monoclinic VPt2Se6 in C2/m; PBE+D3(BJ); total magnetic moment per atom 0.16 μ_B/atom
tetragonal CsMn2P2 in I4/mmm, spins ferromagnetic; WC; total magnetic moment per atom 0.70 μ_B/atom